Ca3LaTi4O12 [Pm], S substituting for O (site 4 of 8), 1 in 24 by r2SCAN → density of states within about 0.4 eV of the Fermi energy 0.233 states/eV per atom
V2MoCo [Fm-3m], neutral Mo vacancy, 32-atom cell by PBEsol → density of states within about 0.4 eV of the Fermi energy 1.148 states/eV per atom, spin polarization ratio near the Fermi energy 16.48 %, total spin magnetic moment of the cell 5.58 μB, highest spin magnetic moment among all atomic sites 0.742 μB